DFT results

CoP glass (atomic ratio Co:P = 77:23) was studied in r2SCAN (remark: a learned potential made the glass), where its density equals 8.00 g/cm³.